Computed values

Task: estimate the ωB97M-V//r2SCAN+rVV10 result for the reaction O-SiCl3* + H2O → O-SiCl2(OH)* + HCl (co-reactant's ligand exchange; following O-H* + SiCl4 → O-SiCl3* + HCl; the grafted Si is bonded to one O of the surface) on a-SiO2 surface, OH coverage 4.1 nm⁻² (1.45 nm² surface cell) (remark: not checked against measurements; one patch of a glass that a learned potential made).
Answer: adsorption energy before reaction (negative if bound) -0.52 eV, E(separated products) − E(separated reactants) -0.13 eV, reaction energy at the most stable site found, from separated reactants to separated products -0.29 eV, reaction energy from separated reactants to adsorbed products, before desorption -0.46 eV and desorption energy E_des (gaseous product) 0.32 eV